- Pd3TeS3Se2 (space group P3m1): r2SCAN+D3(BJ) (remark: without LO-TO splitting) highest optical phonon frequency at Γ 282 cm^-1
- GaIn3ScN5 (space group R3m), -2.25% biaxial strain in the (0001) plane, other dimensions held: PET-MAD-S 1.6+D3(BJ) (machine-learned potential) (remark: without LO-TO splitting) highest optical phonon frequency at Γ 721 cm^-1
- AuKI2 (space group C2/m), on the lattice of TlAuI2: B1WC (remark: without LO-TO splitting) highest optical phonon frequency at Γ 213 cm^-1
- Sn9Si (space group R3m): r2SCAN (remark: without LO-TO splitting) highest optical phonon frequency at Γ 324 cm^-1